Q: What does HSE06 (on a learned potential's structures, which DFT didn't relax again where its forces were small, with any size correction from that potential's own relaxations, and in HSE06's lattice) give for TiSnO₄ (Cmmm)?
A: The hydrogen interstitial migration energy along the most favorable pathway (HSE06) is 0.819 eV.

Task: estimate the a search for hops corrected in HSE06 (with a learned potential, which alone relaxed some or all structures) result for Sr2GeO4 (P21/c).
Answer: hydrogen interstitial migration energy along the most favorable pathway (HSE06) 0.643 eV

Task: estimate the a search for hops corrected in HSE06 (with a learned potential, which alone relaxed some or all structures) result for Nd₃FeO₆ (Cmc2₁) (ion: H, by: interstitial, directions: 1).
Answer: hydrogen interstitial migration energy along the most favorable pathway (HSE06) 0.419 eV

Task: estimate the HSE06 (on a learned potential's structures, which DFT didn't relax again where its forces were small, with any size correction from that potential's own relaxations, and in HSE06's lattice) result for TiGeO₄ (Cmmm).
Answer: hydrogen interstitial migration energy along the most favorable pathway (HSE06) 0.737 eV

Task: estimate the HSE06 (on a learned potential's structures, which DFT didn't relax again where its forces were small, with any size correction from that potential's own relaxations, and in HSE06's lattice) result for mullite-type PrMn₂O₅.
Answer: hydrogen interstitial migration energy along the most favorable pathway (HSE06) 1.13 eV

Task: estimate the a search for hops corrected in HSE06 (with a learned potential, which alone relaxed some or all structures) result for GdVO4 (I41/amd) (ion: H, by: interstitial, directions: 1).
Answer: hydrogen interstitial migration energy along the most favorable pathway (HSE06) 0.342 eV

Task: estimate the a search for hops corrected in HSE06 (with a learned potential, which alone relaxed some or all structures) result for Mg₂Mn₂Nb₂O₉ (P-3c1).
Answer: hydrogen interstitial migration energy along the most favorable pathway (HSE06) 0.507 eV

Task: estimate the a search for hops corrected in HSE06 (with a learned potential, which alone relaxed some or all structures) result for Na₂MnSnO₄ (P2/m) (ion: H, by: interstitial, directions: 1).
Answer: hydrogen interstitial migration energy along the most favorable pathway (HSE06) 0.36 eV

Q: What does a search for hops corrected in HSE06 (with a learned potential, which alone relaxed some or all structures) give for zinc tungsten oxide (P2/c)?
A: The hydrogen interstitial migration energy along the most favorable pathway (HSE06) is 0.862 eV.